According to rev-vdW-DF2, N/Ti-terminated TiN(100) with adsorbed cyclo-CH2CH2CH2CH2CH has a minimum bond length from adsorbed-species carbon to surface titanium of 2.22 Å and a longest C-C bond length in the adsorbate of 1.55 Å.